Relaxed structures from a DFT study of Hf at the Σ9 (221)[1-10] symmetric tilt grain boundary in bcc Mo

They can include metastable forms and reference structures, such as a clean host or a free molecule. Learned potentials proposed many of the starting structures, and made any amorphous part.

A periodic cell (HfMo143), relaxed in r2SCAN with the first 21 atoms held:
144
Lattice="6.6838 6.6838 0 -6.6838 6.6838 0 0 0 25.7116" pbc="T T T"
Mo -2.228 5.874 0.525
Mo 2.228 5.874 0.525
Mo 0 12.558 0.525
Mo 0 4.36 0.55
Mo -2.228 11.044 0.55
Mo 2.228 11.044 0.55
Mo -2.228 2.847 0.97
Mo 2.228 2.847 0.97
Mo 0 9.531 0.97
Mo 0 1.44 1.784
Mo -2.228 8.124 1.784
Mo 2.228 8.124 1.784
Mo -2.228 5.255 23.908
Mo 2.228 5.255 23.908
Mo 0 11.939 23.908
Mo -4.456 6.87 24.622
Mo 0 6.87 24.622
Mo 4.456 6.87 24.622
Mo 0 1.664 24.924
Mo -2.228 8.348 24.924
Mo 2.228 8.348 24.924
Mo -4.456 6.617 2.277
Mo 0 6.617 2.278
Mo 4.455 6.618 2.276
Mo -2.228 5.055 2.837
Mo 2.228 5.054 2.837
Mo 0 11.739 2.838
Mo 0 3.607 3.247
Mo -2.227 10.291 3.247
Mo 2.228 10.291 3.248
Mo -4.456 8.812 3.802
Mo 0 8.812 3.803
Mo 4.456 8.812 3.803
Mo -0.002 0.661 4.364
Mo -2.227 7.345 4.364
Mo 2.227 7.345 4.364
Mo -4.456 5.843 4.872
Mo 0 5.843 4.872
Mo 4.456 5.843 4.872
Mo -2.229 4.352 5.39
Mo 2.228 4.355 5.386
Mo 0 11.036 5.389
Mo -0.001 2.87 5.915
Mo -2.227 9.554 5.915
Mo 2.228 9.556 5.916
Mo -4.457 8.074 6.437
Mo 0.002 8.075 6.439
Mo 4.452 8.074 6.439
Mo -2.227 6.582 6.969
Mo 2.228 6.584 6.97
Mo -0.001 13.267 6.969
Mo -4.455 5.1 7.499
Mo 0 5.1 7.492
Mo 4.457 5.101 7.493
Mo -2.23 3.61 8.014
Mo 2.228 3.611 8.002
Mo 0.002 10.294 8.013
Mo -0.005 2.135 8.529
Mo -2.223 8.819 8.529
Mo 2.228 8.823 8.545
Mo -4.456 7.326 9.055
Mo 0.004 7.328 9.067
Mo 4.452 7.328 9.068
Mo -2.224 5.844 9.581
Mo 2.228 5.842 9.583
Mo -0.004 12.528 9.581
Mo 0.008 4.364 10.13
Mo -2.237 11.047 10.131
Mo 2.228 11.066 10.138
Mo 2.228 2.884 10.631
Mo -2.238 2.894 10.669
Mo 0.009 9.578 10.668
Mo -0.001 1.46 11.041
Mo -2.224 8.143 11.041
Mo 2.228 8.133 11.073
Mo 0.002 6.525 11.718
Mo 4.454 6.525 11.718
Mo -4.455 6.558 11.701
Mo 2.228 5.032 12.066
Mo -2.169 5.084 12.084
Mo -0.058 11.769 12.084
Mo 0.011 0.793 13.378
Mo -2.145 2.241 13.399
Mo 2.228 2.305 13.404
Mo 2.227 7.417 13.397
Mo -2.239 7.477 13.378
Mo -0.085 8.924 13.397
Hf 2.227 10.494 13.434
Mo 0.022 3.799 13.842
Mo -2.253 10.484 13.842
Mo -2.179 5.217 14.667
Mo 2.227 5.183 14.663
Mo -0.052 11.9 14.666
Mo -4.457 6.707 15.133
Mo -0.006 6.71 15.14
Mo 4.46 6.71 15.141
Mo 0.012 1.602 15.711
Mo -2.242 8.286 15.711
Mo 2.227 8.28 15.694
Mo 2.227 3.045 16.129
Mo -2.241 3.05 16.103
Mo 0.011 9.734 16.103
Mo -4.457 4.538 16.653
Mo 0.009 4.531 16.682
Mo 4.446 4.531 16.682
Mo -2.227 6.005 17.231
Mo 2.226 6.015 17.225
Mo -0.005 12.689 17.231
Mo -4.457 7.509 17.742
Mo -0.006 7.511 17.738
Mo 4.46 7.511 17.738
Mo 2.226 9.003 18.249
Mo -0.005 2.318 18.253
Mo -2.226 9.003 18.254
Mo -2.228 3.805 18.778
Mo 2.227 3.803 18.793
Mo -0.002 10.488 18.778
Mo -4.457 5.289 19.295
Mo 0.002 5.291 19.303
Mo 4.451 5.291 19.303
Mo 0 0.099 19.839
Mo -2.229 6.783 19.838
Mo 2.227 6.787 19.837
Mo -4.456 8.268 20.358
Mo 0 8.269 20.359
Mo 4.455 8.269 20.358
Mo -0.004 3.08 20.878
Mo -2.226 9.764 20.878
Mo 2.227 9.765 20.873
Mo -2.231 4.558 21.389
Mo 2.227 4.557 21.395
Mo 0.001 11.242 21.39
Mo -4.457 6.059 21.94
Mo -0.001 6.061 21.94
Mo 4.455 6.061 21.94
Mo -0.001 0.855 22.448
Mo -2.229 7.539 22.448
Mo 2.227 7.539 22.448
Mo -2.23 2.337 23.016
Mo 2.227 2.337 23.016
Mo 0 9.021 23.017
Mo -0.003 3.824 23.497
Mo -2.228 10.507 23.497
Mo 2.227 10.508 23.497

A periodic cell (HfMo143), relaxed in r2SCAN with the first 21 atoms held:
144
Lattice="6.6838 6.6838 0 -6.6838 6.6838 0 0 0 25.7116" pbc="T T T"
Mo -2.228 5.874 0.525
Mo 2.228 5.874 0.525
Mo 0 12.558 0.525
Mo 0 4.36 0.55
Mo -2.228 11.044 0.55
Mo 2.228 11.044 0.55
Mo -2.228 2.847 0.97
Mo 2.228 2.847 0.97
Mo 0 9.531 0.97
Mo 0 1.44 1.784
Mo -2.228 8.124 1.784
Mo 2.228 8.124 1.784
Mo -2.228 5.255 23.908
Mo 2.228 5.255 23.908
Mo 0 11.939 23.908
Mo -4.456 6.87 24.622
Mo 0 6.87 24.622
Mo 4.456 6.87 24.622
Mo 0 1.664 24.924
Mo -2.228 8.348 24.924
Mo 2.228 8.348 24.924
Mo -4.455 6.603 2.274
Mo 0 6.605 2.276
Mo 4.457 6.604 2.276
Mo -2.229 5.035 2.834
Mo 2.228 5.035 2.833
Mo 0.001 11.719 2.834
Mo 0 3.589 3.251
Mo -2.227 10.274 3.251
Mo 2.228 10.273 3.251
Mo -4.455 8.786 3.801
Mo 0.001 8.787 3.804
Mo 4.456 8.787 3.804
Mo 0 0.631 4.366
Mo -2.228 7.314 4.365
Mo 2.228 7.315 4.364
Mo -4.455 5.81 4.877
Mo -0.001 5.808 4.87
Mo 4.457 5.808 4.87
Mo -2.228 4.317 5.386
Mo 2.228 4.316 5.386
Mo 0 11.001 5.386
Mo 0.003 2.827 5.915
Mo -2.23 9.511 5.915
Mo 2.228 9.516 5.918
Mo -4.456 8.027 6.442
Mo 0.002 8.031 6.438
Mo 4.454 8.031 6.438
Mo -2.226 6.53 6.975
Mo 2.229 6.53 6.967
Mo -0.001 13.213 6.975
Mo -4.454 5.047 7.493
Mo 0.002 5.05 7.492
Mo 4.457 5.05 7.492
Mo -2.218 3.553 8.008
Mo 2.229 3.554 8.01
Mo -0.008 10.236 8.008
Mo 0.004 2.077 8.518
Mo -2.23 8.76 8.518
Mo 2.229 8.77 8.532
Mo -4.455 7.261 9.07
Mo 0.005 7.257 9.073
Mo 4.453 7.257 9.073
Mo -2.243 5.779 9.598
Mo 2.229 5.79 9.587
Mo 0.016 12.464 9.597
Mo 0.03 4.293 10.136
Mo 2.229 10.938 10.142
Mo -2.256 10.976 10.136
Mo -2.221 2.798 10.61
Mo 2.228 2.812 10.637
Mo -0.006 9.481 10.61
Mo -0.008 1.391 11.021
Mo -2.217 8.074 11.02
Mo 2.231 8.078 11.054
Mo 0.009 6.468 11.778
Mo 4.45 6.467 11.778
Hf -4.455 6.387 12.041
Mo -2.09 4.915 12.064
Mo 2.23 5.007 12.072
Mo -0.133 11.598 12.062
Mo -0.048 0.887 13.37
Mo -2.234 2.345 13.43
Mo 2.229 7.486 13.389
Mo -2.18 7.57 13.37
Mo 0.006 9.028 13.429
Mo 2.228 2.403 13.452
Mo 0.009 3.878 13.855
Mo 2.228 10.521 13.872
Mo -2.24 10.563 13.854
Mo -2.26 5.299 14.618
Mo 0.029 11.983 14.616
Mo 2.226 5.276 14.657
Mo 0.002 6.771 15.144
Mo 4.452 6.771 15.145
Mo -4.456 6.815 15.17
Mo -0.003 1.663 15.707
Mo -2.227 8.347 15.707
Mo 2.227 8.354 15.694
Mo -2.227 3.114 16.11
Mo 2.227 3.118 16.126
Mo -0.004 9.799 16.109
Mo -4.457 4.595 16.675
Mo -0.01 4.595 16.671
Mo 4.463 4.595 16.67
Mo -2.228 6.06 17.226
Mo 2.226 6.064 17.238
Mo -0.004 12.744 17.226
Mo -4.457 7.563 17.739
Mo 0 7.563 17.74
Mo 4.454 7.563 17.74
Mo 2.226 9.053 18.249
Mo -0.003 2.368 18.256
Mo -2.229 9.052 18.257
Mo -2.231 3.852 18.784
Mo 2.227 3.853 18.782
Mo 0 10.535 18.784
Mo -4.458 5.332 19.303
Mo -0.004 5.332 19.305
Mo 4.456 5.332 19.305
Mo -0.002 0.138 19.838
Mo -2.228 6.823 19.838
Mo 2.227 6.824 19.84
Mo -4.457 8.302 20.365
Mo 0 8.303 20.36
Mo 4.455 8.303 20.36
Mo -0.001 3.111 20.878
Mo -2.229 9.795 20.878
Mo 2.227 9.794 20.877
Mo -2.23 4.584 21.393
Mo 2.227 4.585 21.393
Mo 0 11.267 21.393
Mo -4.457 6.081 21.941
Mo -0.001 6.081 21.94
Mo 4.455 6.081 21.941
Mo -0.002 0.872 22.452
Mo -2.228 7.556 22.452
Mo 2.227 7.556 22.451
Mo -2.229 2.35 23.015
Mo 2.227 2.351 23.016
Mo 0 9.034 23.015
Mo -0.001 3.833 23.497
Mo -2.229 10.517 23.497
Mo 2.226 10.516 23.499

A periodic cell (HfMo143), relaxed in r2SCAN with the first 21 atoms held:
144
Lattice="6.6838 6.6838 0 -6.6838 6.6838 0 0 0 25.7116" pbc="T T T"
Mo -2.228 5.874 0.525
Mo 2.228 5.874 0.525
Mo 0 12.558 0.525
Mo 0 4.36 0.55
Mo -2.228 11.044 0.55
Mo 2.228 11.044 0.55
Mo -2.228 2.847 0.97
Mo 2.228 2.847 0.97
Mo 0 9.531 0.97
Mo 0 1.44 1.784
Mo -2.228 8.124 1.784
Mo 2.228 8.124 1.784
Mo -2.228 5.255 23.908
Mo 2.228 5.255 23.908
Mo 0 11.939 23.908
Mo -4.456 6.87 24.622
Mo 0 6.87 24.622
Mo 4.456 6.87 24.622
Mo 0 1.664 24.924
Mo -2.228 8.348 24.924
Mo 2.228 8.348 24.924
Mo -4.456 6.615 2.274
Mo 0 6.614 2.277
Mo 4.456 6.615 2.274
Mo -2.228 5.05 2.836
Mo 2.228 5.051 2.836
Mo 0 11.734 2.837
Mo 0 3.603 3.246
Mo -2.227 10.287 3.246
Mo 2.229 10.287 3.247
Mo -4.456 8.807 3.802
Mo 0 8.807 3.801
Mo 4.457 8.807 3.802
Mo -0.001 0.654 4.362
Mo -2.229 7.337 4.363
Mo 2.229 7.337 4.363
Mo -4.455 5.837 4.872
Mo 0 5.836 4.87
Mo 4.456 5.836 4.871
Mo -2.228 4.344 5.386
Mo 2.228 4.344 5.385
Mo 0 11.031 5.385
Mo 0.001 2.861 5.915
Mo -2.228 9.547 5.912
Mo 2.229 9.547 5.912
Mo -4.458 8.064 6.435
Mo -0.001 8.066 6.431
Mo 4.457 8.063 6.435
Mo -2.227 6.573 6.967
Mo 2.228 6.573 6.967
Mo 0 13.257 6.97
Mo -4.455 5.091 7.491
Mo 0.001 5.09 7.491
Mo 4.457 5.091 7.491
Mo -2.228 3.598 8.006
Mo 2.229 3.598 8.007
Mo 0 10.285 8.005
Mo 0.001 2.122 8.528
Mo -2.232 8.809 8.523
Mo 2.232 8.809 8.524
Mo -4.455 7.309 9.07
Mo 0.001 7.316 9.059
Mo 4.456 7.309 9.07
Mo -2.232 5.83 9.58
Mo 2.233 5.83 9.581
Mo 0 12.517 9.581
Mo 0 4.346 10.124
Mo -2.235 11.042 10.148
Mo 2.236 11.042 10.148
Mo -2.22 2.875 10.642
Mo 2.22 2.875 10.643
Mo 0 9.562 10.612
Mo 0.001 1.431 11.041
Mo -2.23 8.137 11.038
Mo 2.233 8.138 11.038
Mo -4.453 6.493 11.75
Mo 4.455 6.493 11.75
Mo 0.001 6.57 11.686
Mo -2.184 5.072 12.062
Mo 2.187 5.072 12.061
Mo 0.001 11.703 12.07
Mo 0 0.786 13.373
Mo -2.214 2.311 13.383
Mo 2.212 2.311 13.383
Mo -2.269 7.521 13.374
Mo 2.271 7.52 13.375
Mo 0 9.041 13.358
Mo -0.002 3.79 13.811
Mo -2.238 10.531 13.812
Mo 2.233 10.53 13.813
Mo -2.324 5.183 14.634
Mo 2.321 5.183 14.633
Mo -0.002 11.912 14.657
Hf -0.001 6.683 14.985
Mo -4.472 6.741 15.15
Mo 4.471 6.741 15.151
Mo -0.001 1.614 15.69
Mo -2.254 8.303 15.706
Mo 2.252 8.304 15.706
Mo -2.243 3.053 16.119
Mo 2.241 3.052 16.119
Mo -0.001 9.741 16.103
Mo -4.476 4.544 16.687
Mo -0.001 4.503 16.687
Mo 4.473 4.543 16.688
Mo -2.215 6.015 17.223
Mo 2.211 6.015 17.222
Mo -0.002 12.706 17.236
Mo -4.465 7.519 17.746
Mo 4.462 7.52 17.747
Mo -0.001 7.529 17.759
Mo -0.002 2.339 18.245
Mo -2.229 9.014 18.255
Mo 2.226 9.014 18.255
Mo -2.238 3.812 18.786
Mo 2.235 3.812 18.787
Mo -0.001 10.501 18.789
Mo -4.457 5.298 19.305
Mo -0.002 5.298 19.31
Mo 4.453 5.298 19.305
Mo -0.001 0.105 19.848
Mo -2.235 6.788 19.841
Mo 2.232 6.788 19.841
Mo 0 8.273 20.349
Mo -4.459 8.277 20.357
Mo 4.459 8.277 20.357
Mo -0.001 3.09 20.877
Mo -2.227 9.768 20.879
Mo 2.224 9.768 20.879
Mo -2.229 4.563 21.393
Mo 2.227 4.563 21.392
Mo -0.001 11.243 21.392
Mo -4.456 6.062 21.946
Mo -0.001 6.066 21.938
Mo 4.454 6.062 21.946
Mo -2.228 7.543 22.445
Mo 2.225 7.543 22.446
Mo -0.001 0.859 22.451
Mo -2.229 2.339 23.019
Mo 2.227 2.339 23.019
Mo -0.001 9.024 23.026
Mo -0.001 3.827 23.498
Mo -2.23 10.51 23.497
Mo 2.227 10.51 23.497

A periodic cell (HfMo143), relaxed in r2SCAN with the first 21 atoms held:
144
Lattice="6.6838 6.6838 0 -6.6838 6.6838 0 0 0 25.7116" pbc="T T T"
Mo -2.228 5.874 0.525
Mo 2.228 5.874 0.525
Mo 0 12.558 0.525
Mo 0 4.36 0.55
Mo -2.228 11.044 0.55
Mo 2.228 11.044 0.55
Mo -2.228 2.847 0.97
Mo 2.228 2.847 0.97
Mo 0 9.531 0.97
Mo 0 1.44 1.784
Mo -2.228 8.124 1.784
Mo 2.228 8.124 1.784
Mo -2.228 5.255 23.908
Mo 2.228 5.255 23.908
Mo 0 11.939 23.908
Mo -4.456 6.87 24.622
Mo 0 6.87 24.622
Mo 4.456 6.87 24.622
Mo 0 1.664 24.924
Mo -2.228 8.348 24.924
Mo 2.228 8.348 24.924
Mo -4.455 6.607 2.268
Mo 0 6.609 2.275
Mo 4.455 6.607 2.268
Mo -2.229 5.04 2.837
Mo 2.229 5.04 2.837
Mo 0 11.724 2.839
Mo -2.226 10.277 3.249
Mo 2.226 10.277 3.249
Mo 0 3.595 3.25
Mo -4.459 8.793 3.808
Mo 0 8.791 3.815
Mo 4.46 8.794 3.808
Mo -0.001 0.635 4.359
Mo -2.235 7.32 4.359
Mo 2.234 7.32 4.359
Mo -4.456 5.817 4.875
Mo 0 5.817 4.87
Mo 4.457 5.817 4.875
Mo -2.238 4.324 5.382
Mo 2.237 4.325 5.382
Mo 0 11.014 5.384
Mo 0.001 2.849 5.929
Mo -2.231 9.525 5.916
Mo 2.232 9.525 5.916
Mo -4.462 8.041 6.436
Mo 4.462 8.041 6.435
Mo 0 8.054 6.406
Mo -2.228 6.54 6.982
Mo 2.228 6.541 6.982
Mo 0.001 13.233 6.974
Mo 0.001 5.02 7.464
Mo -4.463 5.068 7.489
Mo 4.466 5.068 7.489
Mo -2.235 3.559 8.022
Mo 2.236 3.56 8.021
Mo 0.001 10.254 8.022
Mo 0.001 2.086 8.539
Mo -2.265 8.799 8.526
Mo 2.267 8.799 8.526
Mo -4.463 7.274 9.086
Hf 0 7.261 9.133
Mo 4.465 7.274 9.085
Mo -2.273 5.766 9.614
Mo 2.274 5.766 9.613
Mo 0 12.49 9.595
Mo 0.001 4.301 10.184
Mo -2.23 11.013 10.167
Mo 2.232 11.012 10.167
Mo -2.219 2.819 10.648
Mo 2.22 2.819 10.648
Mo 0 9.548 10.685
Mo -2.236 8.102 11.049
Mo 2.239 8.102 11.049
Mo 0.001 1.404 11.057
Mo -4.465 6.479 11.803
Mo 4.467 6.479 11.801
Mo 0.001 6.381 11.947
Mo -2.248 4.975 12.085
Mo 2.251 4.975 12.085
Mo 0.001 11.698 12.078
Mo 0.001 0.823 13.397
Mo -2.227 2.328 13.423
Mo 2.226 2.329 13.423
Mo -2.228 7.509 13.376
Mo 2.229 7.508 13.376
Mo -0.001 9.021 13.434
Mo -0.001 3.849 13.833
Mo -2.223 10.525 13.821
Mo 2.22 10.525 13.821
Mo -2.223 5.261 14.638
Mo 2.22 5.261 14.639
Mo -0.001 11.939 14.647
Mo -4.455 6.759 15.142
Mo 4.454 6.758 15.142
Mo -0.001 6.763 15.152
Mo -0.001 1.639 15.707
Mo -2.231 8.326 15.696
Mo 2.229 8.326 15.697
Mo -2.229 3.092 16.109
Mo 2.227 3.092 16.109
Mo 0 9.775 16.112
Mo -4.455 4.571 16.666
Mo -0.001 4.571 16.673
Mo 4.453 4.571 16.666
Mo -2.229 6.041 17.228
Mo 2.226 6.041 17.229
Mo -0.002 12.725 17.23
Mo -4.455 7.542 17.738
Mo -0.001 7.545 17.738
Mo 4.453 7.543 17.738
Mo -0.002 2.35 18.252
Mo -2.23 9.035 18.253
Mo 2.227 9.034 18.253
Mo -2.229 3.833 18.781
Mo 2.227 3.833 18.781
Mo -0.001 10.518 18.78
Mo -4.457 5.317 19.302
Mo -0.002 5.316 19.302
Mo 4.454 5.316 19.302
Mo -0.001 0.124 19.837
Mo -2.229 6.808 19.837
Mo 2.227 6.808 19.837
Mo -4.456 8.29 20.36
Mo 0 8.29 20.36
Mo 4.456 8.29 20.359
Mo -0.001 3.099 20.876
Mo -2.229 9.783 20.875
Mo 2.227 9.783 20.875
Mo -2.229 4.574 21.392
Mo 2.227 4.575 21.391
Mo -0.001 11.258 21.391
Mo -4.457 6.073 21.939
Mo -0.001 6.073 21.94
Mo 4.455 6.073 21.939
Mo -0.001 0.866 22.45
Mo -2.229 7.551 22.451
Mo 2.227 7.551 22.451
Mo -2.229 2.346 23.013
Mo 2.227 2.346 23.013
Mo -0.001 9.03 23.013
Mo -0.001 3.829 23.496
Mo -2.229 10.513 23.495
Mo 2.227 10.514 23.496

A periodic cell (HfMo143), relaxed in r2SCAN with the first 21 atoms held:
144
Lattice="6.6838 6.6838 0 -6.6838 6.6838 0 0 0 25.7116" pbc="T T T"
Mo -2.228 5.874 0.525
Mo 2.228 5.874 0.525
Mo 0 12.558 0.525
Mo 0 4.36 0.55
Mo -2.228 11.044 0.55
Mo 2.228 11.044 0.55
Mo -2.228 2.847 0.97
Mo 2.228 2.847 0.97
Mo 0 9.531 0.97
Mo 0 1.44 1.784
Mo -2.228 8.124 1.784
Mo 2.228 8.124 1.784
Mo -2.228 5.255 23.908
Mo 2.228 5.255 23.908
Mo 0 11.939 23.908
Mo -4.456 6.87 24.622
Mo 0 6.87 24.622
Mo 4.456 6.87 24.622
Mo 0 1.664 24.924
Mo -2.228 8.348 24.924
Mo 2.228 8.348 24.924
Mo -4.456 6.611 2.274
Mo 0 6.612 2.273
Mo 4.456 6.612 2.274
Mo -2.228 5.047 2.836
Mo 2.228 5.046 2.836
Mo 0 11.729 2.835
Mo 0 3.6 3.247
Mo -2.228 10.283 3.246
Mo 2.229 10.283 3.246
Mo -4.456 8.801 3.802
Mo 0.001 8.8 3.801
Mo 4.457 8.802 3.802
Mo -0.001 0.649 4.359
Mo -2.229 7.33 4.361
Mo 2.228 7.331 4.361
Mo -4.456 5.829 4.871
Mo 0 5.827 4.871
Mo 4.457 5.829 4.87
Mo -2.228 4.336 5.385
Mo 2.228 4.336 5.384
Mo 0 11.022 5.379
Mo 0 2.852 5.915
Mo -2.228 9.537 5.913
Mo 2.229 9.537 5.914
Mo -4.458 8.054 6.433
Mo 0 8.052 6.431
Mo 4.458 8.054 6.433
Mo -2.229 6.561 6.967
Mo 2.23 6.561 6.967
Mo 0.001 13.244 6.971
Mo -4.455 5.078 7.489
Mo 0.002 5.079 7.492
Mo 4.458 5.078 7.49
Mo -2.227 3.585 8.011
Mo 2.229 3.585 8.01
Mo 0 10.266 8.007
Mo 0.001 2.113 8.528
Mo -2.237 8.79 8.523
Mo 2.238 8.789 8.523
Mo -4.456 7.297 9.071
Mo 0.001 7.287 9.057
Mo 4.458 7.296 9.071
Mo -2.235 5.815 9.579
Mo 2.237 5.815 9.579
Mo 0.001 12.512 9.576
Mo 0.001 4.346 10.147
Mo -2.235 11.022 10.149
Mo 2.238 11.023 10.149
Mo -2.233 2.855 10.64
Mo 2.234 2.856 10.64
Mo 0.001 9.547 10.557
Mo 0.002 1.434 11.044
Mo -2.219 8.096 11.045
Mo 2.224 8.096 11.045
Mo 0.001 6.491 11.732
Mo -4.473 6.486 11.75
Mo 4.477 6.487 11.75
Mo 0.002 11.723 12.039
Mo -2.215 5.022 12.069
Mo 2.22 5.023 12.068
Mo 0.001 0.815 13.375
Mo -2.208 2.333 13.413
Mo 2.208 2.333 13.413
Mo -2.325 7.443 13.38
Mo 2.325 7.443 13.381
Hf 0 9.002 13.369
Mo -0.001 3.837 13.832
Mo -2.306 10.565 13.856
Mo 2.305 10.565 13.856
Mo -0.002 11.922 14.637
Mo -2.221 5.23 14.66
Mo 2.218 5.229 14.66
Mo -0.001 6.737 15.149
Mo -4.477 6.747 15.154
Mo 4.475 6.747 15.153
Mo -0.002 1.636 15.699
Mo -2.228 8.307 15.693
Mo 2.226 8.307 15.694
Mo -2.226 3.078 16.121
Mo 2.225 3.077 16.121
Mo -0.001 9.778 16.153
Mo -4.456 4.561 16.677
Mo -0.001 4.569 16.674
Mo 4.454 4.561 16.677
Mo -2.237 6.033 17.238
Mo 2.233 6.033 17.238
Mo -0.002 12.724 17.23
Mo -4.459 7.537 17.745
Mo -0.001 7.532 17.743
Mo 4.457 7.537 17.745
Mo -0.002 2.342 18.258
Mo -2.235 9.024 18.256
Mo 2.232 9.024 18.256
Mo -2.228 3.828 18.786
Mo 2.226 3.829 18.786
Mo -0.001 10.507 18.778
Mo -4.46 5.309 19.305
Mo -0.002 5.313 19.305
Mo 4.457 5.309 19.305
Mo -0.001 0.118 19.841
Mo -2.229 6.804 19.842
Mo 2.227 6.804 19.842
Mo -4.456 8.285 20.364
Mo 0 8.286 20.361
Mo 4.456 8.284 20.364
Mo -0.001 3.096 20.879
Mo -2.228 9.78 20.877
Mo 2.226 9.779 20.877
Mo -2.23 4.57 21.395
Mo 2.228 4.571 21.395
Mo -0.001 11.256 21.397
Mo -4.456 6.071 21.941
Mo -0.001 6.071 21.941
Mo 4.455 6.071 21.942
Mo -0.001 0.865 22.453
Mo -2.229 7.548 22.452
Mo 2.227 7.548 22.452
Mo -2.229 2.344 23.017
Mo 2.228 2.344 23.017
Mo -0.001 9.028 23.017
Mo -0.001 3.829 23.499
Mo -2.229 10.512 23.501
Mo 2.227 10.512 23.5

A periodic cell (HfMo143), relaxed in r2SCAN with the first 21 atoms held:
144
Lattice="6.6838 6.6838 0 -6.6838 6.6838 0 0 0 25.7116" pbc="T T T"
Mo -2.228 5.874 0.525
Mo 2.228 5.874 0.525
Mo 0 12.558 0.525
Mo 0 4.36 0.55
Mo -2.228 11.044 0.55
Mo 2.228 11.044 0.55
Mo -2.228 2.847 0.97
Mo 2.228 2.847 0.97
Mo 0 9.531 0.97
Mo 0 1.44 1.784
Mo -2.228 8.124 1.784
Mo 2.228 8.124 1.784
Mo -2.228 5.255 23.908
Mo 2.228 5.255 23.908
Mo 0 11.939 23.908
Mo -4.456 6.87 24.622
Mo 0 6.87 24.622
Mo 4.456 6.87 24.622
Mo 0 1.664 24.924
Mo -2.228 8.348 24.924
Mo 2.228 8.348 24.924
Mo -4.456 6.609 2.273
Mo 0 6.609 2.274
Mo 4.456 6.609 2.273
Mo -2.228 5.043 2.835
Mo 2.228 5.043 2.835
Mo 0 11.726 2.835
Mo 0 3.596 3.247
Mo -2.228 10.28 3.247
Mo 2.229 10.28 3.247
Mo -4.455 8.797 3.801
Mo 0 8.797 3.802
Mo 4.456 8.797 3.801
Mo 0 0.642 4.362
Mo -2.229 7.326 4.362
Mo 2.228 7.326 4.362
Mo -4.456 5.823 4.871
Mo 0 5.823 4.871
Mo 4.456 5.823 4.871
Mo -2.228 4.33 5.385
Mo 2.228 4.33 5.384
Mo 0 11.014 5.384
Mo 0.001 2.846 5.913
Mo -2.228 9.53 5.913
Mo 2.229 9.529 5.913
Mo -4.457 8.046 6.433
Mo 0 8.046 6.433
Mo 4.456 8.046 6.434
Mo -2.227 6.553 6.97
Mo 2.228 6.553 6.969
Mo 0 13.237 6.969
Mo -4.454 5.071 7.49
Mo 0.001 5.071 7.491
Mo 4.457 5.071 7.49
Mo -2.227 3.576 8.008
Mo 2.228 3.577 8.008
Mo 0 10.26 8.004
Mo 0 2.101 8.521
Mo -2.229 8.784 8.52
Mo 2.231 8.784 8.52
Mo -4.455 7.284 9.07
Mo 0.001 7.282 9.07
Mo 4.457 7.284 9.07
Mo -2.231 5.808 9.583
Mo 2.231 5.808 9.583
Mo 0 12.492 9.579
Mo 0.001 4.327 10.149
Mo -2.228 11.011 10.146
Mo 2.229 11.011 10.146
Mo -2.227 2.843 10.626
Mo 2.228 2.844 10.626
Mo 0 9.521 10.607
Mo 0.001 1.417 11.027
Mo -2.23 8.099 11.034
Mo 2.233 8.099 11.034
Mo -4.464 6.481 11.771
Mo 0.001 6.473 11.755
Mo 4.466 6.481 11.77
Mo 0.002 11.682 12.044
Mo -2.231 5.013 12.057
Mo 2.233 5.013 12.058
Mo -0.001 9.008 13.344
Mo 0 0.834 13.364
Mo -2.23 2.328 13.393
Mo 2.228 2.328 13.394
Mo -2.22 7.501 13.362
Mo 2.221 7.5 13.362
Mo -0.002 3.846 13.82
Mo -2.227 10.537 13.828
Mo 2.222 10.537 13.83
Mo -2.221 5.241 14.624
Mo 2.217 5.241 14.624
Mo -0.002 11.993 14.597
Mo -0.002 6.743 15.134
Mo -4.444 6.778 15.132
Mo 4.441 6.777 15.132
Mo -0.002 1.648 15.692
Mo -2.283 8.29 15.687
Mo 2.279 8.29 15.687
Mo -2.221 3.091 16.108
Mo 2.218 3.091 16.108
Hf -0.002 9.771 16.086
Mo -4.416 4.597 16.672
Mo -0.002 4.565 16.661
Mo 4.412 4.597 16.672
Mo -2.238 6.032 17.226
Mo 2.233 6.031 17.226
Mo -0.003 12.732 17.218
Mo -4.47 7.548 17.749
Mo 4.466 7.548 17.749
Mo -0.001 7.509 17.761
Mo -2.236 9.029 18.249
Mo 2.232 9.029 18.249
Mo -0.002 2.354 18.254
Mo -2.222 3.836 18.786
Mo 2.219 3.835 18.786
Mo -0.002 10.528 18.817
Mo -4.457 5.318 19.306
Mo -0.002 5.322 19.297
Mo 4.452 5.317 19.305
Mo -0.001 0.129 19.845
Mo -2.238 6.807 19.844
Mo 2.235 6.806 19.844
Mo -4.458 8.289 20.361
Mo 0 8.287 20.364
Mo 4.457 8.289 20.361
Mo -0.001 3.098 20.883
Mo -2.237 9.781 20.882
Mo 2.234 9.781 20.882
Mo -2.227 4.574 21.39
Mo 2.224 4.574 21.39
Mo -0.002 11.256 21.384
Mo -4.459 6.072 21.941
Mo -0.001 6.074 21.941
Mo 4.456 6.072 21.941
Mo -0.002 0.866 22.449
Mo -2.23 7.549 22.451
Mo 2.227 7.55 22.451
Mo -2.229 2.344 23.022
Mo 2.227 2.344 23.023
Mo -0.001 9.029 23.015
Mo -0.002 3.83 23.499
Mo -2.228 10.514 23.495
Mo 2.225 10.514 23.494
